Within r2SCAN+rVV10 on rev-vdW-DF2 geometries, an ordered monolayer of the thiol C2H6S (R-SH → RS* + ½ H2, R = ethyl) on bare Co(0001) substrate (molecular coverage 5.44 nm⁻², 2 per periodic cell) (remark: this kind of calculation missed its lab check; such changes were mostly too negative) is found to have a change in work function on coating of -1.82 eV.
Within r2SCAN+rVV10 on rev-vdW-DF2 geometries, an ordered monolayer of the carboxylic acid C12H24O3 (R-COOH → RCOO* + ½ H2, R = 11-hydroxyundecyl) on bare Ru(0001) substrate (molecular coverage 3.97 nm⁻², 1 per periodic cell) (remark: this kind of calculation missed its lab check; such changes were mostly too negative) is found to have a change in work function on coating of -2.70 eV.
An ordered monolayer of the thiol C10H5F17S (R-SH → RS* + ½ H2, R = 1H,1H,2H,2H-perfluorodecyl) on bare W(110) (3.54 molecules per nm², 1 per cell) was studied in r2SCAN+rVV10 on rev-vdW-DF2 geometries (remark: this kind of calculation missed its lab check; such changes were mostly too negative), where its change in work function on coating equals -0.17 eV.
Within BEEF-vdW on rev-vdW-DF2 geometries, an ordered monolayer of the carboxylic acid C3H6O2 (R-COOH → RCOO* + ½ H2, R = ethyl) on bare Mo(110) (4.77 molecules per nm², 1 per cell) (remark: this kind of calculation missed its lab check; such changes were mostly too negative; a carboxylate has bent over, and binds through its carbon too) is found to have a change in work function on coating of -0.74 eV.
Within BEEF-vdW on rev-vdW-DF2 geometries, an ordered monolayer of the phosphonic acid C7H9O3P (R-PO(OH)2 → RPO3H* + H*, R = benzyl, H* on a surface anion) on bare wurtzite ZnO(10-10) (molecular coverage 3.98 nm⁻², 2 per periodic cell) (remark: this kind of calculation missed its lab check; such changes were mostly too negative; protons moved, so the layer isn't quite the equation's product) is found to have a change in work function on coating (the step in the vacuum level, with no band bending) of 0.11 eV.
Within rev-vdW-DF2, an ordered monolayer of the amine C18H39N (R-NH2 → RNH2*, R = octadecyl) on clean (111) facet of Cu₂O (molecular coverage 3.23 nm⁻², 1 per periodic cell) (remark: this kind of calculation missed its lab check; such changes were mostly too negative; a non-stoichiometric surface may be more stable; includes a rearrangement of the surface) is found to have a change in work function on coating (the step in the vacuum level, with no band bending) of -2.45 eV.
An ordered monolayer of the phosphonic acid C8H19O3P (R-PO(OH)2 → RPO3H* + H*, R = octyl, H* on a surface anion) on clean monoclinic HfO₂(-111) (molecular coverage 4.58 nm⁻², 2 per periodic cell) was studied in optB88-vdW on rev-vdW-DF2 geometries (remark: this kind of calculation missed its lab check; such changes were mostly too negative; a proton has passed between the heads, so the equation gives their average form), where its change in work function on coating (the step in the vacuum level, with no band bending) equals -1.41 eV.
Within BEEF-vdW on rev-vdW-DF2 geometries, an ordered monolayer of the phosphonic acid C6H7O3P (R-PO(OH)2 → RPO3* + H2, R = phenyl) on bare Cu(111) (4.55 molecules per nm², 2 per cell) (remark: this kind of calculation missed its lab check; such changes were mostly too negative) is found to have a change in work function on coating of -1.07 eV.
Within optB88-vdW on rev-vdW-DF2 geometries, an ordered monolayer of the phosphonic acid C8H19O3P (R-PO(OH)2 → RPO3H* + ½ H2, R = octyl) on bare Ag(111) substrate (molecular coverage 3.97 nm⁻², 2 per periodic cell) (remark: this kind of calculation missed its lab check; such changes were mostly too negative; noisy by about 0.05 eV) is found to have a change in work function on coating of -0.52 eV.
An ordered monolayer of the silanetriol C6H8O3Si (O-H* + R-Si(OH)3 → O-Si(OH)2R* + H2O, R = phenyl) on α-cristobalite SiO₂(101) with 4.9 Q³ silanols per nm² (molecular coverage 4.9 nm⁻², 2 per periodic cell) was studied in BEEF-vdW on rev-vdW-DF2 geometries (remark: this kind of calculation missed its lab check; such changes were mostly too negative; the silanes aren't cross-linked; includes a rearrangement of the surface), where its change in work function on coating (the step in the vacuum level, with no band bending) equals -0.58 eV.
An ordered monolayer of the amine C6H7N (R-NH2 → RNH2*, R = phenyl) on clean anatase TiO₂(101) surface (molecular coverage 2.58 nm⁻², 1 per periodic cell) was studied in rev-vdW-DF2 (remark: this kind of calculation missed its lab check; such changes were mostly too negative), where its change in work function on coating (the step in the vacuum level, with no band bending) equals -1.48 eV.
Within optB88-vdW on rev-vdW-DF2 geometries, an ordered monolayer of the alcohol C10H5F17O (R-OH → RO* + H*, R = 1H,1H,2H,2H-perfluorodecyl, H* on a surface anion) on bare α-Al2O3(0001) (2.04 molecules per nm², 2 per cell) (remark: this kind of calculation missed its lab check; such changes were mostly too negative; a surface atom has sunk, which raises the work function, and another form may be as low) is found to have a change in work function on coating (the step in the vacuum level, with no band bending) of 0.21 eV.
An ordered monolayer of the thiol C12H10S (R-SH → RS* + ½ H2, R = biphenyl-4-yl) on bare Au(111) substrate (molecular coverage 4.58 nm⁻², 2 per periodic cell) was studied in BEEF-vdW on rev-vdW-DF2 geometries (remark: this kind of calculation missed its lab check; without the metal adatoms that real thiolates bind; such changes were mostly too negative; without the herringbone reconstruction), where its change in work function on coating equals -1.19 eV.
An ordered monolayer of the sulfonic acid C12H26O3S (R-SO3H → RSO3* + H*, R = dodecyl, H* on a surface anion) on clean monoclinic WO₃(001) (molecular coverage 3.69 nm⁻², 2 per periodic cell) was studied in optB88-vdW on rev-vdW-DF2 geometries (remark: this kind of calculation missed its lab check; such changes were mostly too negative; protons moved, so the layer isn't quite the equation's product), where its change in work function on coating (the step in the vacuum level, with no band bending) equals -0.71 eV.
Within rev-vdW-DF2, an ordered monolayer of the phosphonic acid C18H39O3P (R-PO(OH)2 → RPO3H* + H*, R = octadecyl, H* on a surface anion) on bare rutile SnO2(110) (molecular coverage 4.66 nm⁻², 2 per periodic cell) (remark: this kind of calculation missed its lab check; sensitive to the slab's thickness; such changes were mostly too negative; not every molecule is bonded to the surface; protons moved, so the layer isn't quite the equation's product) is found to have a change in work function on coating (the step in the vacuum level, with no band bending) of -2.10 eV.
An ordered monolayer of the alkene C14H28 (Si-H* + R-CH=CH2 → Si-CH2CH2R*, R = dodecyl) on Si(111), with one H on each top Si atom (3.13 molecules per nm², 2 per cell) was studied in rev-vdW-DF2 (remark: this kind of calculation missed its lab check; such changes were mostly too negative), where its change in work function on coating (the step in the vacuum level, with no band bending) equals -0.67 eV.
An ordered monolayer of the phosphonic acid C10H6F17O3P (R-PO(OH)2 → RPO3H* + ½ H2, R = 1H,1H,2H,2H-perfluorodecyl) on clean (100) facet of TiN (molecular coverage 3.2 nm⁻², 2 per periodic cell) was studied in optB88-vdW on rev-vdW-DF2 geometries (remark: this kind of calculation missed its lab check; such changes were mostly too negative; noisy by about 0.05 eV), where its change in work function on coating equals 1.63 eV.
Within BEEF-vdW on rev-vdW-DF2 geometries, an ordered monolayer of the thiol C2H6S (R-SH → RS* + ½ H2, R = ethyl) on bare Ni(111) (4.81 molecules per nm², 1 per cell) (remark: this kind of calculation missed its lab check; such changes were mostly too negative) is found to have a change in work function on coating of -1.87 eV.
An ordered monolayer of the thiol C8H18S (R-SH → RS* + ½ H2, R = octyl) on bare Ir(111) substrate (molecular coverage 5.24 nm⁻², 1 per periodic cell) was studied in r2SCAN+rVV10 on rev-vdW-DF2 geometries (remark: this kind of calculation missed its lab check; such changes were mostly too negative), where its change in work function on coating equals -2.34 eV.
Within optB88-vdW on rev-vdW-DF2 geometries, an ordered monolayer of the thiol C12H26S (R-SH → RS* + H*, R = dodecyl, H* on a surface anion) on clean (10-10) facet of GaN (molecular coverage 3.04 nm⁻², 1 per periodic cell) (remark: this kind of calculation missed its lab check; such changes were mostly too negative) is found to have a change in work function on coating (the step in the vacuum level, with no band bending) of -0.12 eV.
An ordered monolayer of the aminosilane C10H17NSi (O-H* + R-SiMe2(NMe2) → O-SiMe2R* + HNMe2, R = phenyl) on β-Si₃N₄(0001) with OH at 6.0 × 10¹⁴ cm⁻² and NH at 6.0 × 10¹⁴ cm⁻² (molecular coverage 2 nm⁻², 1 per periodic cell) was studied in r2SCAN+rVV10 on rev-vdW-DF2 geometries (remark: this kind of calculation missed its lab check; such changes were mostly too negative), where its change in work function on coating (the step in the vacuum level, with no band bending) equals -1.11 eV.
An ordered monolayer of the amine C4H11N (R-NH2 → RNH2*, R = butyl) on bare monoclinic ZrO2(-111) (2.25 molecules per nm², 1 per cell) was studied in BEEF-vdW on rev-vdW-DF2 geometries (remark: this kind of calculation missed its lab check; such changes were mostly too negative), where its change in work function on coating (the step in the vacuum level, with no band bending) equals -1.32 eV.